Computed values

We ran RPBE on the (20-1) surface of Bi4Sb3Te (space group Pm, no. 6) and found that its specific surface energy is 0.11 J/m². We ran r2SCAN meta-GGA on Li8CrO6 (lithium chromium oxide) (space group P6_3cm, no. 185) and found that its ΔHf is -2.10 eV atom⁻¹. We ran r2SCAN meta-GGA on the (102) surface of ScTiP (space group Pnma) and found that its specific surface energy is 1.73 J/m². We ran r2SCAN meta-GGA on the (221) surface of uranium tetraboride (space group P4/mbm, no. 127) and found that its specific surface energy is 2.08 J/m². When the (10-11) surface of PuNi3-type PrNi3 is calculated with r2SCAN meta-GGA, the E_vac − EF is 2.86 eV. We ran r2SCAN+U on CrTiO4 (chromium titanium oxide) (space group Cmmm, no. 65) and found that its largest site-resolved magnetic moment is 1.94 μ_B, its magnetisation μ0M is 0.39 T, its Fermi-level spin polarization magnitude is 100 % and its energetic preference for ferromagnetism over the lowest-lying alternative ordering is 28 meV per magnetic atom. When Bi3HfGe6O18 (space group P1) is calculated with HSE06 hybrid DFT, the computed minimum direct band gap is 2.38 eV. When Cd24Be7SnSe32 (cadmium beryllium tin selenide) (space group P-43m, no. 215) is calculated with r2SCAN+rVV10, the computed energy gap is 0.70 eV.